r2SCAN run on (13-2)-oriented Al2Mn surface [C2/c] finished: WF = 4.27 eV
r2SCAN run on (10-14)-oriented Be4ZrC3 surface [R-3m] finished: WF = 3.62 eV
r2SCAN run on (203)-oriented Al11Ni12Si surface [P4/mmm], ISPIN = 1 finished: WF = 4.84 eV
PBEsol run on (221)-oriented HgAu3V10Nb2 surface [Pmmm] finished: WF = 4.29 eV